We ran r2SCAN on P solute at the (112̄2)[11̄00] symmetrical tilt grain boundary in hcp Ru (0.95 nm² per solute atom) (remark: not checked against measurements; the host has moments that may be an artifact) and found that its solute segregation energy at the fracture surface, lowest-energy site of both surfaces, relative to a substitutional site in bulk Ru (negative means attraction to the surface) is -3.21 eV.